CsYSe2 (R-3m)
functional: r2SCAN-L
hole eff. mass (directional harmonic avg.): 0.517 m_0

Mo₂RuRh₃Si₂ (I4mm)
functional: DFT-r2SCAN
D_calc: 10.13 g/cm³
mean NN distance: 2.534 angstrom
a-axis lattice constant: 3.946 angstrom
c lattice constant: 13.85 angstrom
mean bond length at the Ru site for 13-fold coordination: 2.694 angstrom
mean bond length at the Rh site for 13-fold coordination: 2.707 angstrom

Sr₂Cd₄AlInSi₂ (C2)
functional: DFT-HSE06
near-Fermi-level density of states (DOS, window half-width ≈ 0.2 eV): 0.189 states/eV per atom

MgPd₅ (Cmmm), biaxial ε∥ = +1.2%, (001) plane
functional: EAM (force field)
strain energy per atom: 1.052 meV/atom
mean biaxial stress (tension positive): 0.851 GPa